DFT results

formula  symmetry  case  functional  remark  result
AuPd  #59  -  r2SCAN+SOC  -  calculated Eg 0.0 eV
BaRuAs  P4/nmm  -  DFT-PBEsol  without LO-TO splitting  highest Γ-point phonon frequency 269 cm^-1
Cd3SSe2  #36  -  DFT (r2SCAN)  -  atomic volume 28 Å^3/atom
Br4KPdRb  #47  -  hybrid DFT (HSE06)  -  calculated Eg 2.7 eV
Al2GaSb3  #119  at p = 0.5 GPa  evGW@r2SCAN  doubtful: the pseudopotential, basis or grid may have caused an error  calculated Eg 1.6 eV
Al2GaP2Sb  #44  -  DFT (LDA)  -  wavenumber of the lowest-lying optical phonon at the Brillouin zone centre (negative if imaginary) 69.38 cm^-1
Ca2PtSn  P4/mmm  -  hybrid DFT (HSE06)  doubtful: it includes the strain energy of another functional's geometry  ΔEf -0.8 eV atom⁻¹
B6GaMn2  #166  -  PET-OMat-S (machine-learned potential)  -  ΔEf 0.0 eV atom⁻¹